According to LAK on r2SCAN geometries, an O atom (bonded to 2 In and 2 Ga; 2.94 Å from the defect) at an O vacancy (charge 0; the missing O was bonded to 1 In, 1 Ga and 1 Zn; nearest metals Zn at 2.1 Å, In at 2.3 Å, Ga at 2.5 Å, Ga at 2.6 Å and Zn at 3.2 Å) in a-InGaZnO (In:Ga:Zn = 3:2:1) (remark: such values missed their lab check; a learned potential made the glass) has a ¹⁷O C_Q of 3.62 MHz. At the PBEsol ΔSCF on r2SCAN+rVV10 geometries level, a Ru atom (in O2Ru; bonded to 2 O, and to 3 W of the surface) of reacted RuO4 (split into O2Ru (on W) and 2 × O (on W)) on W(110)-(2×1) with 0.5 ML of O in threefold hollow sites (surface coverage 0.88 nm⁻²) (remark: not checked against measurements; other products may be lower; less sure for a transition metal in a compound) shows a XPS chemical shift of Ru 3d5/2 vs. Ru bonded to 4 O in RuO₄(g) (adsorbate-free surface work function added) of -10.56 eV. At the HSE06 hybrid DFT level, La on Hf's site next to W on Hf's site in monoclinic HfO2 in P21/c (charge 0, spin 1/2, about C1 symmetry, nucleus: O with 3 Hf at 2.09 to 2.39 Å, 1 W at 2.17 Å and 1 O at 2.32 Å, 2.17 Å from the atom with the most spin) shows a Fermi contact hyperfine coupling a_iso of ¹⁷O of -0.14 MHz, an anisotropic ¹⁷O hyperfine coupling constant b (A∥ = a + 2b) of -3.24 MHz, a spin density integrated over the atom's Voronoi cell of 0.024 electrons and a p-orbital spin population in the atom's PAW sphere of 0.004 electrons. According to PBEsol on HSE06 geometries, C at the O position neighboring Ti at the Ga position in beta-Ga₂O₃ (charge 0, spin 1/2, on the Ga site with 6 O at a mean 2.00 Å and the O site with 3 Ga at a mean 1.87 Å, about Cs symmetry, nucleus: Ti with 1 C at 1.91 Å and 5 O at 1.92 to 2.15 Å, part of the defect, 1.91 Å from the atom with the most spin) (remark: not checked against measurements; this charge is never the stable one) has a quadrupole coupling constant eQV_zz/h for titanium-47 of -48.2 MHz. At the DD-RSH-CAM level, W at the Ge position in Ge₄SeS₃ in #2 (chemically ordered alloy, 2i site, 3 S neighbors, mean bond length 2.44 Å) shows a FWHM at room temperature of the luminescence from hole capture by a centre of charge 0 of 0.31 eV. At the rev-vdW-DF2 level, CH2CCHC adsorbed on Rh(100) (remark: this method missed its lab check) shows a formation energy referenced to gas-phase CH₄ and H₂ of 3.67 eV. According to HSE06 hybrid DFT, Pt at the Sb position in BiSbTe₃ in #10 (ordered alloy, chemical potentials referenced to the elemental phases) (remark: an unsure finite-size correction; a hybrid suits this metal reservoir poorly; not checked against measurements) has a defect formation energy E^f for a mid-gap Fermi level of 0.03 eV, a most stable charge state with the Fermi level at midgap of 1 e, a formation energy E_f of the defect with charge +1 for a Fermi level at the top of the valence band of -0.29 eV and a formation energy E_f of the defect with charge -1 for a Fermi level at the top of the valence band of 0.40 eV. At the harmonic transition-state theory on RPBE//rev-vdW-DF2 level, the reaction IrF2* → IrF* + F* on Ir(100) shows a log10 of the forward rate constant in s⁻¹ at 200 °C of 10.8, a log10 of the forward rate constant in s⁻¹ at 300 °C of 11.1, a log10 of the forward rate constant in s⁻¹ at 400 °C of 11.3 and a log10 of the reverse rate coefficient in s⁻¹ per surface site at 300 °C, for unit coverages of the reacting species of 6.8. At the r2SCAN+rVV10 level, the band of the symmetric N-H stretch of weakly hydrogen-bonded NH2 bonded to Hf and Si (one mode per cell) at the reacting site after the step N-H* + Hf(NMe2)4 → N-Hf(NMe2)3* + HNMe2 on β-Si₃N₄(0001) with surface densities of 6.0 nm⁻² for NH₂ and 6.0 nm⁻² for NH (cell area 1.5 nm²) (remark: such values missed their lab check in r2SCAN+rVV10; the product may have lower forms) shows a harmonic wavenumber of 3444 1/cm and a ν̃_harm with H replaced by ²H of 2492 1/cm. According to rev-vdW-DF2, CH3N(CH2)CH3 adsorbed on Al/Cu-terminated η2-CuAl(001) (axes b < c < a) (remark: this method missed its lab check) has a reaction energy to form it from the gases CH₄, NH₃ and H₂ of 1.54 eV. According to ωB97X-D3(BJ), a ligand-exchange intermediate for HfF₄(g) + In(CH₃)₃(g) → Hf(CH₃)F₃(g) + In(CH₃)₂F(g) (spin multiplicity 1, containing both the breaking and the forming bonds) has a S_rel (298 K, 1 bar, separated reactants as zero) of -162.9 J/(mol K) and a Hirshfeld charge of the first reactant fragment of -0.18 e. At the r2SCAN meta-GGA level, a C dangling bond with three Si neighbors and an added O atom near the polar 4H-SiC/SiO₂ interface (0.9 Å inside 4H-SiC from interface 2, SiO₂/4H-SiC on the (0001̄) C face) (remark: one site in one model; the site was built around H, so may be tight; a lower structure may be missing; not checked against measurements) shows a ΔE_pass (molecular O₂ reference, EF at 4H-SiC midgap, negative if exothermic) of -1.15 eV and a passivation reaction energy (negative if exothermic) from H2O, releasing H2 (Fermi level at mid-gap of 4H-SiC) of 1.34 eV.